Simulation summary

Calculations on TiCaO3 (R-3c) with DFT (r2SCAN) yield a theoretical density of 4.03 g/cm^3. Experimentally, TiCaO3 (perovskite, Pnma) has a density of 4 g/cm³ (specific gravity). Calculations on Pt6Rh2Ni (C2/m) with DFT (r2SCAN) yield a volume per atom of 15 Å³ per atom. Calculations on AlCu (C2/m) with DFT (r2SCAN) yield a perceptual lightness L* of 87, an a* (CIELAB colour) of -1, a b* coordinate in CIELAB colour space of -1 and a metric chroma C*_ab of 2. With r2SCAN+U shifted to the HSE06 gap, we obtain for SrZn2MnF8 (I-4) a direct absorption onset at α = 1 μm⁻¹ of 6.63 eV, a calculated excess of the optical onset over the energy gap of 1.33 eV, a direct absorption onset at α = 10 μm⁻¹ of 7.58 eV, a direct contribution to the absorption coefficient at 589 nm of 0.00 per μm and a photovoltaic efficiency limit of a 0.5 μm film from direct optical transitions of 0.0 %. Calculations on Al2Ir2FeMnV2 (P-4m2) with DFT (r2SCAN) yield a d ln μ/d ln V of the magnetic moment μ of 2.53 and a bulk modulus B of 228 GPa. With r2SCAN+rVV10, we obtain for ZnK4As2 (R-3m) a mean net atomic charge of K from Bader analysis of 0.75 e, a mean net atomic charge of Zn from Bader analysis of 0.01 e and a mean net atomic charge of As from Bader analysis of -1.51 e. Calculations on CaSb2Te4 (R-3m) with r2SCAN+rVV10 yield an electron mass m* in the basal (ab) plane of 0.17 m_0 and an electron effective mass along the c axis of 0.69 m_0. With DFT (r2SCAN), we obtain for Rh5GaS8 (F-43m) a volume per atom of 17 Å³ per atom. With r2SCAN+U, we obtain for CoSO4 (Pmn21) a paramagnetic Curie–Weiss temperature of -33 K. As measured, CoSO4 (phase not stated) has a Curie-Weiss temperature of -47 K. With DFT (r2SCAN), we obtain for Na3B20 (Cmmm) a modulus of rigidity (G) of 107 GPa, an E-modulus of 259 GPa, a Poisson's ratio of 0.21, a theoretical density of 2.17 g/cm^3, a bulk modulus B of 149 GPa and a universal anisotropy of 2.0. Calculations on Au2RhCa8 (C2/m) with DFT (r2SCAN) yield a Ca 3d projected DOS at the Fermi level (states/eV per Ca atom) of 0.73, a Rh 4d projected DOS at the Fermi level (states/eV per Rh atom) of 0.23 and an Au 5d projected DOS at the Fermi level (states/eV per Au atom) of 0.054. Calculations on Bi8PdBa4 (Pmm2) with r2SCAN+rVV10 yield a Ba 5d projected DOS at the Fermi level (states/eV per Ba atom) of 0.23, a Pd 4d projected DOS at the Fermi level (states/eV per Pd atom) of 0.28, a Bi 6s projected DOS at the Fermi level (states/eV per Bi atom) of 0.026 and a Bi 6p projected DOS at the Fermi level (states/eV per Bi atom) of 0.42. With r2SCAN+U, we obtain for Cs3Ag2PuCl8 (C2/m) a saturation magnetisation μ_0M_s of 0.12 T. Calculations on K4As2O7 (C2/c) with hybrid DFT (HSE06) yield a calculated energy band gap of 5.5 eV. With DFT (r2SCAN), we obtain for AgPd4Sc (C2/m) a Sc 3d projected DOS at the Fermi level (states/eV per Sc atom) of 0.36, a Pd 4d projected DOS at the Fermi level (states/eV per Pd atom) of 0.22 and an Ag 4d projected DOS at the Fermi level (states/eV per Ag atom) of 0.062. With DFT (r2SCAN), we obtain for MoW3 (Cm) a calculated band gap with SOC of 0.00 eV. With r2SCAN + spin-orbit coupling, we obtain for Sn2CaS4 (Ama2) a r2SCAN band gap with spin-orbit coupling of 1.54 eV. With GW (G0W0@r2SCAN), we obtain for Na2SiO3 (Cmc21) a calculated direct gap E_g^dir of 7.91 eV, a Z factor at the valence band edge of 0.80 and a QP renormalization factor Z_CBM of 0.88. With DFT (r2SCAN), we obtain for IrAgSbO6 (P-31c) a compression modulus of 88 GPa. With DFT (r2SCAN), we obtain for In2Mg3 (R-3m) a reflectance at a wavelength of 450 nm of 86 %, a reflectance at a wavelength of 550 nm of 83 %, a reflectance at a wavelength of 633 nm of 84 % and a reflectance at a wavelength of 650 nm of 84 %. Calculations on Ga2Zn2Mg2La (R-3m) with DFT (r2SCAN) yield an interband contribution to ε_2 at 3 eV of 18 and an interband contribution to ε_2 at 5 eV of 5.4. Calculations on CuRh4Y5 (P4/mmm) with DFT (r2SCAN) yield a reflectance dip wavelength of 480 nm and a R at the reflectance dip of 34 %. Calculations on Mo2TiScC3 (Cm) with DFT (r2SCAN) yield an elastic constant C44 of 117 GPa, an elastic constant C55 of 88.1 GPa, an elastic constant C66 of 127 GPa, an elastic constant C15 of -24.0 GPa, an elastic constant C25 of -15.4 GPa and an elastic constant C35 of -20.4 GPa. With hybrid DFT (HSE06), we obtain for CuSrP2O7 (P21/c) a calculated direct gap E_g^dir of 4.36 eV.